Calculated properties

[GGA-PBEsol] LiSb₃O₄Br₂ in Amm2: hole mass (harmonic mean over directions) = 0.792 m_e
[GGA-PBEsol] PtZnF₆ in P3̄1c (remark: doubtful): hole mass (harmonic mean over directions) = 5.374 m_e
[r²SCAN] Zr₃Pb₂O₈ in C2/m: hole mass (harmonic mean over directions) = 0.803 m_e
[r²SCAN] BaCsP in F4̄3m: hole mass (harmonic mean over directions) = 1.072 m_e, median energy of the optical transitions = 3.519 eV